tetragonal ThPt3B in #99 was studied in DFT-r2SCAN, where its net magnetic moment equals 0.00 μB per atom.

tetragonal Ni3RhAl4 in #123 was studied in DFT-r2SCAN, where its net magnetic moment equals 0.00 μB per atom.

orthorhombic LiV2N3 in #63 was studied in DFT-r2SCAN (remark: the magnetic order is undecided), where its largest atomic moment equals 0.41 μB, its magnetisation equals 0.00 T, its size of the spin polarisation at Fermi level equals 0.00 % and its lead of parallel spins over the best other order equals -3 meV per magnetic atom.

orthorhombic Sc4GeTe3 in #65 was studied in r²SCAN, intrinsic part, bands filled at 300 K, where its spin Hall conductivity in r2SCAN with the spin along its own flow equals 13 ħ/e S/cm and its spin Hall conductivity in r2SCAN equals -18 ħ/e S/cm.

trigonal Li3Cu2Zn4 in #164 was studied in DFT-PBEsol, where its phonon-limited resistivity at 300 K along the best direction equals 6.03 μΩ cm, its ratio of the highest to the lowest resistivity by direction equals 1.53, its phonon-limited resistivity at 77 K by Ziman's formula equals 1.10 μΩ cm, its rise of the phonon-limited resistivity with temperature at 300 K equals 0.372 % per K, its Drude lifetime of the electrons at 300 K equals 12.3 fs and its plasma energy in PBEsol equals 7.64 eV.

monoclinic Hf3ZrN in #12 was studied in r²SCAN, with independent particles, where its film's extinction coefficient k at 365 nm equals 2.43 and its film's refractive index n at 365 nm equals 2.24.

Within DFT-r2SCAN, orthorhombic ErFe6Al6 in #71 is found to have a density of 6.03 g/cm³, an energy above competing phases of -8 meV/atom and a states at Fermi level of 0.46 per eV per atom.

Within PBEsol, with HSE06's band energies, trigonal BaZnO2 in #152 is found to have a weighted electron mobility, the mobility times the density-of-states mass to the power 3/2 of 16 cm²/(V s) and an electron mobility along c, where the crystal is tetragonal, trigonal or hexagonal of 73 cm²/(V s).

triclinic BaBS3 in #1 was studied in r²SCAN+rVV10, where its density equals 3.24 g/cm³, its energy above competing phases equals 53 meV/atom and its cohesive energy equals 4.82 eV/atom.

Within DFT-r2SCAN, tetragonal Fe7Ni5 in #123 is found to have a largest atomic moment of 3.02 μB, a magnetisation of 1.99 T, a size of the spin polarisation at Fermi level of 61 % and a lead of parallel spins over the best other order of 40 meV per magnetic atom.

tetragonal LaIrAs in #109 was studied in DFT-r2SCAN, where its phonon-limited resistivity at 300 K along the best direction in r2SCAN equals 107.11 μΩ cm.

Within DFT-r2SCAN, orthorhombic ZrSnO4 in #65 is found to have a lattice thermal conductivity in its best direction at 300 K by the Boltzmann equation in r2SCAN of 39.23 W/(m K).